DFT results

PET-OMat-S (machine-learned potential) predicts that TiBiMn2O6 [R3] has a volume of 12.3 Å3/atom. WC gives MgCu2HfO4 [P-6m2] (remark: doubtful: it includes the strain energy of another functional's geometry) an E_form of -1.72 eV/atom. DFT (PBE) gives Ta2O5 [Pmmn] an effective mass of electrons of 0.47 m_e. r2SCAN meta-GGA predicts that Ga2PAs [P3m1, trigonal] has a volume of 21.5 Å3/atom. DFT (PBE) predicts that ilmenite nickel titanate (+2.4% uniaxial strain along [1-100]) has a mean transverse normal strain of -0.802 %. CHGNet 0.3.0 (machine-learned potential) predicts that Hf2MoN3 [Immm, orthorhombic] (at 12 GPa) has a volume of 10.7 Å3/atom. r2SCAN meta-GGA predicts that Pb2HfTiO6 [Fm-3m] has an a of 8.052 angstrom, a ρ_calc of 9.373 g/cc, a mean nearest-neighbour distance of 2.150 angstrom, a minimum first-shell coordination distance d_min of Ti of 1.964 angstrom and a longest Ti bond length in the first coordination shell of 1.964 angstrom. DFT (PBEsol) predicts that HfSiC2 [P-4m2] has a ρ_calc of 7.402 g/cc, a mean nearest-neighbour distance of 1.990 angstrom, an a of 3.285 angstrom, a unit-cell edge length c of 4.793 angstrom and a mean bond length between the Hf site and its 4 nearest neighbours of 2.133 angstrom.